Computed values

With TM, we obtain for SnTiVN4 (Cmc21) (remark: doubtful: it includes the strain energy of another functional's geometry) an E$_{form}$ of -0.64 eV/atom.